The (010) surface plane of magnesium cadmium selenide MgCd2Se3 [Imm2] (19.2 Å slab) was studied in PBEsol, where its E_surf equals 0.4 J/m^2.
Within r2SCAN, the (110) surface plane of Co4ZnAl5 intermetallic [P4/mmm] (6.0 Å slab) is found to have a mean nearest-neighbour distance of 2.434 angstrom, a height difference between the highest and lowest nuclei in the film of 4.406 angstrom and a minimum interatomic distance of 2.359 angstrom.
Within PET-OMat-S (machine-learned potential), a Te_Pb center in rocksalt lead selenide (on 1 of 16 sublattice sites) is found to have a substitution energy E_sub of 1.9 eV.
Within HSE06, MgCdZnO3 [C2/m] is found to have a computed widest DOS gap near the Fermi level E_F of 2.235 eV and a computed E_LUMO − E_HOMO of 2.235 eV.